With r2SCAN, we obtain for Li₆SrRh₂ (P6/mmm, No. 191) a calculated Eg of 0.00 eV. Calculations on CsAs2F7 (C2) with r2SCAN yield a calculated Eg of 5.60 eV.